DFT results

compound	space group	system	functional	remark	calculated band gap [eV]	experiment
V4WIr5	P4/mmm	(110) facet, t_film = 3.9 Å	HISS	-	0.00	-
In3GaAl4N2P6	Cm	-	PBEsol	-	0.00	-
AgAl3	Pmmn	(010) facet, t_film = 4.0 Å	mTASK	-	0.00	-
Hf2TiSi2	P4/mbm	(100) facet, t_film = 10.1 Å	HSE06	-	0.00	-
LaYGeSe	R3m	(11-20) facet, t_film = 8.4 Å	HSE06	doubtful: the gap is so narrow that the bands may be crossed or inverted	0.14	-
Al3In2P3Sb2	Imm2	-	PBEsol	-	0.70	-
CaAu3Sn3	P21/m	(010) facet, t_film = 4.7 Å	r2SCAN	-	0.00	-
LuVO3 perovskite	-	-	HSE06	-	2.43	-
Pd7PtSn	Fmm2	-	PBEsol	-	0.00	-
In4P2AsSb	P3m1	-	r2SCAN	-	0.00	-
CuGe2P3	Imm2	(100) facet, t_film = 7.6 Å	MS1	doubtful: the gap is so narrow that the bands may be crossed or inverted	0.10	bulk CuGe2P3 (phase not stated): band gap 0.9 eV (298 K)
MgMnPd6	I4mm	(100) surface, 3.9 Å film	HSE06	-	0.00	-
ordered YTe0.5S0.5	P63/mmc	(11-20) facet, t_film = 4.0 Å	PBEsol	-	0.00	-
Sc2VC2	C2/c	(010) surface, 4.8 Å film	HSE06	-	0.00	-
BaGe3Se4	Pm	-	evGW0@r2SCAN	-	0.87	-
VRh2	Pnma	(100) facet, t_film = 10.3 Å	PBEsol	-	0.00	-
ordered Li3As0.5Sb0.5	P-6m2	-	rVV10	-	0.48	-
TiMoSi	P-62m	(10-10) facet, t_film = 17.8 Å	HSE06	-	0.00	-
PbAl2TiO6	C2/c	(001) surface, 11.1 Å film	HSE06	-	3.98	-
SrCa2Zn2Ga2	R-3m	(11-20) facet, t_film = 11.2 Å	HSE12	-	0.00	-
YScAs	P4/nmm	-	HISS	-	0.00	-
IrSiTe	P21/c	(100) facet, t_film = 17.3 Å	HSEsol	-	0.88	-
HfZrS4	C2/m	-	r2SCAN+D3(BJ)	-	1.21	-
Cu7Al3	C2/m	(100) surface, 19.2 Å film	PBEsol	-	0.00	-